Simulation summary

RhTi3 (space group Cmcm, No. 63), Ti-site Ta (site 1 of 2), 1 in 24 by DFT-PBEsol => ΔE_sub 0.22 eV
Cu2CaO3 (space group Pmmn, No. 59), Cu-site Ag, 1 in 16 by r2SCAN+D3(BJ)+SOC (remark: doubtful: it includes the strain energy of another functional's geometry) => ΔE_sub 0.99 eV
ordered Hf0.6Ti0.4Se1.8Te0.2 (space group P3m1, No. 156), Hf-site Ta (site 1 of 3), 1 in 9 by PET-OMat-S (machine-learned potential) (remark: doubtful: it includes the strain energy of another functional's geometry) => ΔE_sub 1.85 eV
Zn2Cu7Y3 (space group C2/m, No. 12), Y-site Ta (16-fold site), 1 in 9 by r2SCAN+SOC (remark: doubtful: it includes the strain energy of another functional's geometry) => ΔE_sub 1.75 eV
AlGa2Sb3 (space group Pmm2, No. 25), Ga-site Cd (site 2 of 3), 1 in 8 by N12 => ΔE_sub 0.78 eV
IrTaSi (space group Pnma, No. 62), Ta-site vanadium, 1 in 8 by DFT (r2SCAN) => ΔE_sub 0.56 eV
Ga7P6As (space group Cm, No. 8), P-site Te (site 4 of 6), 1 in 12 by WC (remark: doubtful: it includes the strain energy of another functional's geometry) => ΔE_sub 1.28 eV
Pd3CaSr2Sb4 (space group C222, No. 21), Pd-site In (8-fold site), 1 in 9 by MACE-MPA-0 (machine-learned potential) => ΔE_sub 0.42 eV
ordered Cd0.5Zn0.5Se0.25Te0.75 (space group P3m1, No. 156), Te-site I (site 2 of 3), 1 in 12 by SG4 (remark: doubtful: it includes the strain energy of another functional's geometry) => ΔE_sub 0.55 eV
ordered Sn0.25Ge0.125Si0.625 (space group P3m1, No. 156), Ge-site Sb (site 2 of 2), 1 in 6 by DFT (r2SCAN) => ΔE_sub 0.75 eV
α-Ti (space group P63/mmc), Ni substituting for Ti, 1 in 36 by DFT (r2SCAN) => ΔE_sub 0.10 eV
InAgLaMg (space group F-43m, No. 216), In-site Sn, 1 in 8 by PET-OMat-S (machine-learned potential) => ΔE_sub -0.39 eV
D019 InTi3 (space group P6_3/mmc, No. 194), In-site Bi, 1 in 6 by DFT (r2SCAN) => ΔE_sub 0.10 eV
Al2Ir3Mn (space group P4/mmm, No. 123), Al-site Pb, 1 in 8 by DFT (r2SCAN) => ΔE_sub 4.63 eV
Zr2HfCa3N6 (space group C2/m, No. 12), N-site As (next to 3 Ca, 2 Hf and 1 Zr), 1 in 18 by hybrid DFT (HSE06) (remark: doubtful: it includes the strain energy of another functional's geometry) => ΔE_sub 3.35 eV
Sn7Co3 (space group Im-3m, No. 229), Sn-site Sb (7-fold site), 1 in 28 by DFT (LDA) (remark: doubtful: it includes the strain energy of another functional's geometry) => ΔE_sub 0.26 eV
FeRh4Si2 (space group R-3m), Cr substituting for Fe, 1 in 4 by DFT-PBEsol => ΔE_sub 0.28 eV
Cd6STe5 (space group C222, No. 21), Te-site Se (site 1 of 3), 1 in 20 by DFT (r2SCAN) => ΔE_sub -0.33 eV
double perovskite NiMnBi2O6 (space group P2_1/c, No. 14), Bi-site Sb, 1 in 8 by DFT-PBEsol => ΔE_sub 0.39 eV
NiCo4Fe3B4 (space group Cm, No. 8), Fe-site Ru (next to 4 B, 5 Co, 3 Fe and 3 Ni), 1 in 9 by r2SCAN+rVV10 => ΔE_sub 0.56 eV
CaMgGe (space group Pnma), P substituting for Ge, 1 in 8 by r2SCAN+SOC (remark: doubtful: it includes the strain energy of another functional's geometry) => ΔE_sub -0.56 eV
gallium(II) sulfide (space group R-3m, No. 166), Ga-site Ru, 1 in 14 by r2SCAN+D3(BJ) => ΔE_sub 2.86 eV
Hf5Se4 (space group I4/m, No. 87), Se-site Br, 1 in 12 by DFT-PBEsol => ΔE_sub 1.19 eV
BeHgS2 (space group P-4m2), Ga substituting for Be, 1 in 8 by vdW-DF3-opt2 (remark: doubtful: it includes the strain energy of another functional's geometry) => ΔE_sub 1.58 eV